Computed values

Calculations on Li3AgF4 (Pm-3m) with r2SCAN (remark: doubtful: the cell and its end members may not have kept one structure) yield an alloy formation enthalpy from the Fm-3m parent compounds LiF and AgF of 250.7 meV/atom.